Simulation summary

Task: estimate the B3LYP-D4/C-PCM result for the first transition state in the aqueous cleavage of the Si-O bond of Si(NH2)(OH)2-OSiH3 (a cluster model of silicon oxynitride) by OH⁻ with N(CH3)4⁺ (3 further explicit waters, etchant at 1 mol/L, its parts already together, associative path; at this point: Si-O forms).
Answer: Si-O distance (bond to the leaving group) 1.673 Å, magnitude of the imaginary frequency 171 cm-1, Si-O distance (forming bond) 2.416 Å and angle between the forming bond and the bond to the leaving group 178 degrees

Task: estimate the PBEsol on HSE06 geometries result for the Si-Ta pair (SiZr–TaZr) in monoclinic zirconium oxide (charge 0, spin 1/2, about C1 symmetry, nucleus: Si with 3 O at 1.66 to 1.69 Å, part of the defect and with the most spin) (remark: this charge is never the stable one; the isotropic part lacks core polarization).
Answer: isotropic ²⁹Si hyperfine coupling a -1490 MHz and axial ²⁹Si hyperfine coupling b (A∥ = a + 2b) -53.2 MHz

Q: What does HSE06-D3(BJ)//r²SCAN+rVV10 with a CCSD(T) cluster correction give for the reaction SiH3(g) + H* → SiH4(g) (abstraction by a radical) at a surface Si atom that is rebonded to a step on Si(001)-(2×1):H with rebonded SB steps (4.73 nm² cell) (remark: not checked against measurements; the surface has already gained unpaired spins)?
A: The adsorption energy before reaction (negative if bound) is -0.60 eV.

Task: estimate the transition-state theory on PBEsol result for Mn/Rh(111) (single adatom, 1.5% biaxial tensile strain) (remark: not checked against measurements; only a scale, as the barrier is under 3 kT).
Answer: rate per path of hopping in the easiest direction (400 °C) 1.6e+11 s⁻¹

Task: estimate the r²SCAN+rVV10 on rescaled r²SCAN geometries result for an interstitial S atom ($\mathrm{S_{i}}$) in tantalum metal in P4$_{2}$/mnm, no. 136 (most stable site, S next to 7 Ta, S taken from H2S with release of H2) (remark: not checked against measurements).
Answer: solution energy (without zero-point energy) -0.59 eV and solution energy (with zero-point energy from r2SCAN) -0.66 eV

Q: What does r2SCAN give for an In atom (neighbours O at 2.08, 2.08, 2.12, 2.18 and 2.18 Å; nearest metal In at 3.24 Å; 2.55 Å from the defect) at interstitial H (charge +1; as a hydroxyl; nearest metals In at 2.5 Å, In at 2.6 Å, In at 2.7 Å, In at 2.8 Å and In at 3.0 Å) in a-In$_{2}$O$_{3}$ (remark: such values missed their lab check, which had only other elements; a learned potential made the glass)?
A: The quadrupole coupling C_Q of ¹¹⁵In is -203 MHz and the field-gradient asymmetry η is 0.80.

Task: estimate the PBE0-D3(BJ)//ωB97X-D3(BJ) result for the reactant complex of the gas-phase protolysis MoH(CH3O)Cp2 + CH3OH → Mo(CH3O)2Cp2 + H2 (singlet) (remark: not checked against measurements).
Answer: enthalpy at 298 K relative to the separated reactants -46.3 kJ/mol

Task: estimate the RPBE result for GeTe in R3m (polar rhombohedral structure, in hydrostatic tension).
Answer: hydrostatic tensile stress (at 3.8% mean linear strain) 0.82 GPa and hydrostatic tensile stress (at 4% mean linear strain) 0.80 GPa

Task: estimate the LAK on r²SCAN geometries result for an O atom (bonded to 3 In and 1 Ga; 3.09 Å from the defect) at an O vacancy (charge 0; the missing O was bonded to 1 In and 2 Ga; nearest metals Ga at 1.5 Å, In at 2.1 Å, Ga at 2.1 Å, In at 3.0 Å and In at 3.5 Å) in amorphous In-Ga oxide (In:Ga = 2:1) (remark: such values missed their lab check; a learned potential made the glass).
Answer: quadrupole coupling C_Q of ¹⁷O 3.27 MHz

Task: estimate the RPBE on r²SCAN geometries result for one impact of a neutral 50 eV Ar atom on Mo(110) with 0.5 ML O in threefold hollows, (2×1) (incident at 55° from the normal, on a line that passes 1.28 Å from O 1.1 Å above the top and 1.56 Å from Mo at the top, slab at 0 K) (remark: not checked against measurements; one trajectory, not a mean).
Answer: lasting energy change (of the relaxed slab and whatever left it, at rest, over the untouched slab and the free projectile) 1.90 eV

Task: estimate the PBEsol result for the band of the Si-O stretch of OH bonded to Si (mixed with the bend of OH bonded to Si; motion of the slab's own bonds; one mode per cell) at the reacting site after the step O-H* + Hf(NMe2)4 → O-Hf(NMe2)3* + HNMe2 on Si$_{0.5}$Ge$_{0.5}$(100) with OH bonded to each dimer's Si and H bonded to its Ge, alternating from side to side along the dimer row (1.2 nm² cell) (remark: one random arrangement of the alloy; the product may have lower forms).
Answer: mean length of the stretching bonds 1.670 Å

Q: What does HISS give for N on O's site with added F near the interface of amorphous SiO2 on amorphous InGaZnO4 (3.0 Å into the amorphous InGaZnO4 from interface 1) (remark: one site in one model; includes a wider rearrangement of the stack; an unsure charge correction; its depth differs with its charge; not checked against measurements)?
A: The binding energy (positive if bound) relative to a free F atom (Fermi level at mid-gap of amorphous InGaZnO4) is 2.96 eV.

Q: What does HSE06 on r²SCAN geometries give for 4H-SiC (P63mc) with Pb on 2.78% of the Si sites (1.3×10²¹ cm⁻³) (periodic array of neutral dopants, site beside 4 C (hexagonal), at the undoped r2SCAN lattice, site symmetry 3m, no spin-orbit coupling) (remark: not checked against measurements; another form is close in energy, and other methods may prefer it)?
A: The shift on doping of the lowest level into which the valence band edge splits is -0.398 eV, the spectral weight of the lowest level into which the valence band edge splits is 18 %, the shift on doping of the second-lowest level into which the valence band edge splits is 0.087 eV and the spectral weight of the second-lowest level into which the valence band edge splits is 78 %.

Task: estimate the RPBE//rev-vdW-DF2 result for the reaction AlCl* → Al* + Cl* on Al/Cu-terminated η2-CuAl(001) (axes b < c < a).
Answer: activation barrier from the adsorbed reactant 0.31 eV and energy of the transition state relative to the gas-phase reactant -1.11 eV

Q: What does RPBE give for In/Ir(111) (single adatom) (unreacted with the surface) (remark: the same calculation in r2SCAN+rVV10 missed its lab check)?
A: The binding energy against the free atom (positive if bound) is 2.82 eV.

Q: What does PBE0-D3(BJ)/SMD//B3LYP-D4 with no outer waters give for the aqueous conversion of [VOF(OH)(H2O)3] (distorted octahedral, doublet) to [VOF(OH)(H2O)2] (trigonal bipyramidal, doublet) (balanced by liquid water) (remark: not checked against measurements)?
A: The standard Gibbs energy change at 25 °C is -22.1 kJ/mol.